Calculated properties

A nearest-neighbor C_Si–V_Si pair in β-Si₃N₄ (charge 0, spin 1, about C1 symmetry, nucleus: N with 1 N at 1.37 Å and 2 Si at 1.84 to 1.85 Å, 3.12 Å from the atom with the most spin) was studied in PBEsol on HSE06 geometries (remark: the ground state is unsure), where its ¹⁴N Fermi contact hyperfine constant equals 13.2 MHz, its b(¹⁴N) in A∥ = a + 2b equals 11.5 MHz, its ¹⁴N nuclear quadrupole coupling constant equals 3.62 MHz and its net spin within the atom's Voronoi cell equals 0.429 electrons.
InGaZnO4 (R3m) with Sn on 25% of the In sites (3.1×10²¹ cm⁻³) (crystal with Ga and Zn in separate layers, periodic array of neutral dopants, at the undoped r2SCAN lattice, no spin-orbit coupling) was studied in TASK on r²SCAN geometries (remark: the same calculation in HSE06 missed its lab check), where its optical effective mass of electrons m*_opt equals 0.655 m0 and its bare plasma energy equals 2.54 eV.
the gas-phase reaction TeHI → Te + HI was studied in ωB97M(2)//PBE0-D3(BJ) (remark: not checked against measurements; the products need a change of spin), where its single-step enthalpy barrier at 298 K equals 171.0 kJ mol⁻¹.
Within r²SCAN, Ruᵢ in zeta-Nb₂O₅ is found to have a nearest-neighbour distance dNN of Ru (neighbour: O), charge +6 of 1.80 angstrom, a nearest-neighbour distance dNN of Ru (neighbour: O), charge +5 of 1.89 angstrom, a nearest-neighbour distance dNN of Ru (neighbour: O), charge +4 of 1.92 angstrom, a nearest-neighbour distance dNN of Ru (neighbour: O), charge +3 of 1.96 angstrom and a nearest-neighbour distance dNN of Ru (neighbour: O), charge +2 of 2.02 angstrom.
Li_Zn in InGaZnO₄ [P2/m, #10] (Ga and Zn ordered in rows, charge -1, atom: O with 2 Ga at 1.87 Å, 1 Li at 2.02 Å and 1 Zn at 2.25 Å, 2.0 Å from the defect) was studied in HSE06 ΔSCF on r²SCAN geometries (remark: such values missed their lab check), where its O 1s binding energy shift with respect to the corresponding site in the pristine bulk equals -0.78 eV and its O 1s BE shift referenced to the mean over O sites in the pristine host equals -0.51 eV.
the asymmetric 21.8° grain boundary (1 -5 3)/(1 -17 5) (Σ21) in CsCl-type RhAl was studied in PBEsol + Landauer transport (remark: the same calculation in r2SCAN missed its lab check on pure metals' clean boundaries), where its area-specific resistance equals 3.01 fΩ m², its average reflection probability R for electrons incident from the (1 -5 3) grain equals 56.2 %, its average reflection probability R for electrons incident from the (1 -17 5) grain equals 58.8 % and its area-normalised Landauer conductance, G/A equals 0.1913 ×10¹⁵ S/m².
Within r²SCAN+rVV10, a surface Hf atom (bonded to 6 O and H; 3.3 Å below the adsorbate-free surface's top heavy atom) beside intact adsorbed SiHMe3 on amorphous HfO₂ with a surface OH density of 6.7 nm⁻² (adsorbed at an areal density of 0.84/nm²) (remark: one small patch, and a learned potential made the glass) is found to have a min. Hf-O bond distance of 1.97 angstrom, a d_max(Hf–O) of 2.24 angstrom and an internuclear distance of the hafnium-hydrogen bond of 2.23 angstrom.
Ta(CH3)3 adsorbed on Al-terminated Al3Ta(110) was studied in rev-vdW-DF2, where its shortest Ta_ads–Ta_surf distance equals 2.66 angstrom, its shortest interfacial Ta–Al bond, adsorbate Ta to surface Al equals 2.79 angstrom, its shortest interfacial C–Al bond, adsorbate C to surface Al equals 2.21 angstrom and its longest intra-adsorbate Ta-C bond length equals 2.37 angstrom.
Within r²SCAN+rVV10, Ce-doped tetragonal HfO₂ (P42/nmc) with 6.25% of the cation sites substituted (on a (001) polar-phase template at +2% epitaxial strain, in its own energetically favored orientation, one Hf₃₀Ce₂O₆₄ quasirandom configuration) (remark: the tetragonal cell is distorted, and is tetragonal only on average) is found to have a V per cation of 34.93 Å³ and an average in-plane normal stress, (σ1 + σ2)/2, tension positive of 0.2 GPa.
an extra Mo atom in porous organosilicate dielectric (SiCOH) with 2 CH3 : 3 Si (EF − E_VBM = Eg/2) was studied in DD-PBE0 on r²SCAN geometries (remark: not checked against measurements; the glass is a bond-switching model; a higher charge may be more stable), where its equilibrium charge state equals 1 e.
a bilayer of WSSe (S-W-Se from the bottom) on MoSSe (Se-Mo-S from the bottom) in AbA AcA stacking (stacking sequence read from the bottom up, capital letters denote anions, lattice-matched by strain) was studied in optB86b-vdW (remark: not checked against measurements; sensitive to the choice of valence shells), where its E − E(AbA BaB) equals 68.82 meV per unit cell and its vdW gap d_vdW (atomic plane to atomic plane) equals 3.601 angstrom.
MeCp adsorbed on Si-terminated ZrSi2(021) (axes c < a < b) was studied in RPBE//rev-vdW-DF2 (remark: the same calculation in rev-vdW-DF2 missed its lab check), where its E_f (vs. CH₄(g), H₂(g)) equals 7.21 eV.
SiC [P63mc] (4H polytype, in tension along [10-10], other stresses relaxed) was studied in r²SCAN (remark: not checked against measurements), where its engineering strain at the peak of the tensile stress–strain curve equals 17.5 %.
Within r²SCAN-D4//ωB97X-D3(BJ), Cl atom elimination from BClBr₂ upon gas-phase electron capture to leave the BBr₂⁻ anion (remark: not checked against measurements) is found to have a thermochemical onset at 0 K of 3.50 eV.
the gas-phase ion-pair formation e⁻ + Mo(NtBu)2H → Mo(NtBu)H⁻ + NtBu⁺ (rearranged) + e⁻ was studied in ωB97M-V//ωB97X-D3(BJ) (remark: not checked against measurements; a ground state's spin is unsure), where its thermochemical onset at 0 K equals 9.77 eV.
Within RPBE//r²SCAN+rVV10, the reaction PH3(g) → PH2* + H* (dissociative adsorption) at two neighbouring rebonded atoms at a step's foot (bare Si and bare Si) on clean Si(001)-2×1 with rebonded SB steps (4.73 nm² cell) (remark: not checked against measurements; other bonds change too; the steps were kept buckled, though a level form with spins is lower in some methods) is found to have an energy of adsorption before reaction, with negative values for bound states of -0.79 eV.
Al/Ta co-substituted rutile TiO₂ (1 Al and 1 Ta per 8 f.u., each replacing one Ti) (most stable configuration found, (001)-oriented film, -2% in-plane biaxial strain, Cm symmetry, axes of the ideal rutile cell, a ≤ b, monodomain, fixed strain, 0 K) was studied in r²SCAN+rVV10 with PBEsol's Born charges and ε∞ (remark: this method missed its lab check; the cell is polar, so this may be a frozen ferroelectric's response; undoped rutile TiO2 comes out much too soft), where its mean static relative permittivity equals 109, its out-of-plane static dielectric constant equals 85.8, its static dielectric constant along a equals 121, its b-axis static k value equals 121 and its zero-frequency relative permittivity for E ∥ c equals 85.8.
Within HISS, V_O near the a-Al₂O₃/bixbyite-In₂O₃(001) interface (0.0 Å into the bixbyite In2O3 from interface 1, total charge 0, reaction: the O vacancy + H2 → 2 H on its cations) (remark: one path at one site in one model; not checked against measurements) is found to have an EIS − E(site⁰) − E(H₂, gas) of 0.23 eV, a ΔETS vs. neutral site + H₂(g) of 1.16 eV and a final-state energy on the reaction path, measured from the unreacted neutral site and isolated H₂ of -0.01 eV.
the gas-phase reaction TiCl4 + H2S → TiCl3(SH) + HCl was studied in ωB97M-V//PBE0-D3(BJ) (remark: not checked against measurements), where its enthalpy of reaction at 298 K equals 54.3 kJ mol⁻¹, its ΔG (298 K, 1 bar) equals 49 kJ mol⁻¹, its ΔG (500 K, 1 bar) equals 46 kJ mol⁻¹ and its ΔG (700 K, 1 bar) equals 42 kJ mol⁻¹.
Within B2GP-PLYP-D3(BJ)//ωB97X-D3(BJ), the gas-phase dissociative ionization e⁻ + GaH(AsH3) → GaH⁺ + AsH3 + 2 e⁻ (remark: not checked against measurements) is found to have a thermochemical onset at 0 K of 8.58 eV.
Within r²SCAN+rVV10, a substrate-free GeO₂ film (tetragonal rutile, P42/mnm) with (101) orientation and 5 layers of cations (uncovered surfaces) (remark: not checked against measurements; the k-mesh can miss a band edge) is found to have an ionisation energy I (mean of top and bottom faces) of 7.78 eV, an Eea averaged over the two sides of 5.62 eV and a theoretical band-gap energy (counting any surface states) of 2.16 eV.
InMe3 adsorbed on amorphous SiO2 with 4.1 Si-CH3 per nm² (coverage 0.69 per nm², intact) was studied in ωB97M-V//r²SCAN+rVV10 (remark: not checked against measurements; one small patch, and a learned potential made the glass; at best metastable, as a reacted form is lower in r2SCAN+rVV10), where its adsorption energy, defined as E(adsorbate/surface) − E(surface) − E(free adsorbate) equals -0.74 eV.
Within r²SCAN+rVV10, w-Al₀.₆₇Sc₀.₃₃N:Ga with Ga at 8.33% of cation sites ((0001) film, equibiaxial strain +1%, one SQS realization, cell contents Al₂₈Sc₁₆Ga₄N₄₈) is found to have an average effective coordination number of N of 3.8 and a mean bond length of nitrogen atoms of 1.958 angstrom.
Within GGA-PBEsol, CaTiO₃ perovskite containing 1 calcium vacancy and 1 oxygen vacancy per 8 formula units (most favorable arrangement found, P1 symmetry, no external stress) (remark: not checked against measurements; functionals give different space groups) is found to have a theoretical band-gap energy of 2.50 eV.